Formula, Symmetry, System, Functional, Remark, Result
Al2InSi3C3N3, "P31m, #157", -, r2SCAN, -, mh* (harmonic average over directions) 0.765 m₀; modulus of rigidity (Hill average) 140.4 GPa; Young's modulus E in the Hill approximation 342.6 GPa; mixing enthalpy with respect to P3m1 AlSiCN and P3m1 InSiCN -15.18 meV/atom; isotropic Poisson ratio (VRH) 0.220; Vickers hardness (empirical model) 21.19 GPa
AgSbS, Pnma, "P substituting for S, 1 in 8", SCAN+rVV10, doubtful: it includes the strain energy of another functional's geometry, energy of substitution 1.04 eV
LaYAl2, "P4/mmm, #123", "Ge at the Al position (Ge_Al), 1 in 16", r2SCAN, -, lattice parameter a 3.710 angstrom; lattice parameter c 7.398 angstrom; average of the 13 shortest interatomic distances from the doping site 3.373 angstrom; relative change in volume per atom -0.089 %
Ni6Sb, "P4/mmm, #123", "neutral Ni on the Sb site (Ni_Sb), 28-atom cell", r2SCAN, -, average outward relaxation of the first-neighbor shell around the defect -0.045 angstrom; greatest distance moved by any host atom 0.045 angstrom
RbMnO2, "P-1, #2", -, AK13, not the ground state, largest local magnetic moment (spin contribution) 3.747 μB
(001) WNiSi surface, "Pnma, #62", 13.9 Å film, r²SCAN+rVV10, -, N(E) within ~0.2 eV of EF 0.556 states/eV per atom
La2Au3Al4Ge, "C222, #21", -, MS-B86bl, -, N(E) within ~0.4 eV of EF 0.396 states/eV per atom
Hf4Ir3Cu, "I4/mmm, #139", -, LDA, -, N(E) within ~0.4 eV of EF 0.587 states/eV per atom